Computed values

When randomly distributed substitutional C on Mo sites in cubic Mo₃Si (molybdenum silicide) (Pm-3n) (Mo-site fraction 8%, overall site fraction 6.2/100, no phonons, direction-averaged) is calculated with r2SCAN + Kubo-Greenwood on PBEsol geometries (remark: many defects may have changed form on relaxing), the residual electrical resistivity is 91.0 μΩ cm and the ratio of residual resistivity ρ0 to defect content is 15 μΩ cm per % of sites.

We ran LDA + Kubo-Greenwood on PBEsol geometries on randomly distributed substitutional Re on Al sites in cubic Al-Sc compound Al₃Sc (Pm-3m) (Al-site fraction 16%, overall site fraction 12.0/100, no phonons, direction-averaged) and found that its residual electrical resistivity is 157 μΩ cm and its ratio of residual resistivity ρ0 to defect content is 13 μΩ cm per % of sites.

We ran PBEsol + Kubo-Greenwood on randomly placed Co vacancies in Co2Si (Pnma) (12.0 per 100 lattice sites, or 18% of the Co sites, begun with parallel moments, atoms at rest, averaged over directions, two spin channels in parallel) (remark: may be somewhat high, as the method gives the perfect crystal a resistivity too; spin mixing could raise it; the host has few or slow carriers, so it may be off severalfold; any ferromagnetism of this host is weak, and may not be real; a cell changed shape, which a film might not allow) and found that its residual electrical resistivity is 181 μΩ cm and its ratio of residual resistivity ρ0 to defect content is 15 μΩ cm per % of sites.

We ran r2SCAN + Kubo-Greenwood on PBEsol geometries on randomly placed P atoms on Al sites in CuAl2 (I4/mcm) (2.9 per 100 lattice sites, or 4% of the Al sites, atoms at rest, averaged over directions) and found that its residual electrical resistivity is 12.1 μΩ cm and its ratio of residual resistivity ρ0 to defect content is 4.2 μΩ cm per % of sites.

When randomly distributed substitutional Sn on Rh sites in cubic Rh (Fm-3m) (N_defects/N_sites = 12.0/100, static ions, directional average) is calculated with r2SCAN + Kubo-Greenwood on PBEsol geometries, the residual electrical resistivity is 45.2 μΩ cm and the ratio of residual resistivity ρ0 to defect content is 3.8 μΩ cm per % of sites.

We ran r2SCAN + Kubo-Greenwood on PBEsol geometries on randomly distributed substitutional Si on Zr sites in orthorhombic ZrSi₂ (zirconium silicide) (Cmcm) (Zr-site fraction 18%, overall site fraction 5.9/100, no phonons, direction-averaged) (remark: many defects may have changed form on relaxing; not fully relaxed) and found that its residual electrical resistivity is 142 μΩ cm and its ratio of residual resistivity ρ0 to defect content is 24 μΩ cm per % of sites.

When randomly distributed substitutional Mg on Ti sites in orthorhombic TiSi₂ (titanium silicide) (Fddd) (Ti-site fraction 9%, overall site fraction 2.9/100, no phonons, direction-averaged) is calculated with r2SCAN + Kubo-Greenwood on PBEsol geometries, the residual electrical resistivity is 72.5 μΩ cm and the ratio of residual resistivity ρ0 to defect content is 25 μΩ cm per % of sites.

When randomly placed Sb atoms on Si sites in NiSi (Pnma) (3.1 per 100 lattice sites, or 6% of the Si sites, atoms at rest, averaged over directions) is calculated with r2SCAN + Kubo-Greenwood on PBEsol geometries (remark: over 15% unsure, as the sampled cells differ; the extrapolation to zero broadening is over 20% unsure), the residual electrical resistivity is 7.7 μΩ cm and the ratio of residual resistivity ρ0 to defect content is 2.5 μΩ cm per % of sites.

When randomly distributed substitutional Ag on Ta sites in cubic Ta (Im-3m) (N_defects/N_sites = 3.0/100, static ions, directional average) is calculated with PBEsol + Kubo-Greenwood, the residual electrical resistivity is 13.3 μΩ cm and the ratio of residual resistivity ρ0 to defect content is 4.4 μΩ cm per % of sites.

We ran r2SCAN + Kubo-Greenwood on PBEsol geometries on randomly distributed substitutional P on Al sites in cubic Ni-Al compound NiAl (Pm-3m) (Al-site fraction 24%, overall site fraction 11.8/100, no phonons, direction-averaged) (remark: many defects may have changed form on relaxing; not fully relaxed) and found that its residual electrical resistivity is 68.3 μΩ cm and its ratio of residual resistivity ρ0 to defect content is 5.8 μΩ cm per % of sites.

When randomly distributed substitutional Ge on Mo sites in cubic Mo (Im-3m) (N_defects/N_sites = 6.0/100, static ions, directional average) is calculated with LDA + Kubo-Greenwood on PBEsol geometries, the residual electrical resistivity is 43.9 μΩ cm and the ratio of residual resistivity ρ0 to defect content is 7.3 μΩ cm per % of sites.

We ran PBEsol + Kubo-Greenwood on randomly distributed substitutional In on Cu sites in cubic Cu (Fm-3m) (N_defects/N_sites = 25.0/100, static ions, directional average) (remark: the lattice partly rebuilt itself on relaxing; a cell changed shape, which a film might not allow) and found that its residual electrical resistivity is 21.8 μΩ cm and its ratio of residual resistivity ρ0 to defect content is 0.87 μΩ cm per % of sites.